Calculated properties

crystal, symmetry, system, theory, result, measured
cadmium selenide, P63/mmc, NiAs-type input structure, SCAN+rVV10, calculated smallest direct gap 0.475 eV, "CdSe (α, P63mc): band gap 1.74 eV (298 K)"
NiNb, Pm-3m, -, HSE06, volume 14.2 Å3/atom, -